Compound	Symmetry	Theory	Result
RbAgCdCl<sub>4</sub>	No. 11	HSE06	calculated least direct gap 3.81 eV; calculated band gap with spin-orbit coupling 3.76 eV
V<sub>2</sub>Se<sub>3</sub>	No. 15	r2SCAN	mean Bader charge (V) 1.36 e; mean Bader charge (Se) -0.90 e